Calculated properties

Mn7Co in No. 166
functional: DFT (r2SCAN)
net magnetic moment μ: 3.53 μB/atom

ordered PbS0.25Te0.75 in No. 166, (0001) plane strained biaxially by +3%, remaining dimensions unchanged
functional: DFT (r2SCAN)
electron effective mass: 0.47 m_0

CuNCO in No. 63, at 8 GPa
functional: rev-vdW-DF2
hole effective mass m_h* harmonically averaged over directions: 0.804 m_0
G_H: 23.23 GPa
isotropic Young's modulus in the Voigt–Reuss–Hill (VRH) scheme: 63.87 GPa
ν_H: 0.374

TiFeN in No. 129, all spins aligned parallel
functional: MS1
net magnetic moment μ: 0.77 μB/atom

Ca2CrO3Cl in No. 129
functional: DFT (LDA)
net magnetic moment μ: 0.43 μB/atom

LaMnSb2 in No. 129
functional: PET-OMat-S (machine-learned potential)
enthalpy of formation: -0.62 eV/atom

PtRh3Al4 in No. 229
functional: LAK
mean density of states in a window of roughly ±0.2 eV centred on E_F: 0.486 states/eV per atom

Mg5HgS4Se2 in No. 156, (11-20) plane strained biaxially by -4.5%, remaining dimensions unchanged
functional: B1WC
calculated lowest direct bandgap: 2.351 eV
median energy of optical transitions: 7.742 eV

Hf2GeSiO8 in No. 10, in the Hf2SnSiO8 lattice
functional: MS1
electron effective mass: 0.40 m_0

AuSnAs in No. 5
functional: hybrid DFT (HSE06)
remark: doubtful: it includes the strain energy of another functional's geometry
enthalpy of formation: -0.10 eV/atom

ZrNb3Os in No. 160
functional: DFT-PBEsol
volume: 17.1 Å³ per atom

Ti2MnPt2CuGa2 in No. 115
functional: DFT-PBEsol
bulk modulus B_0: 194 GPa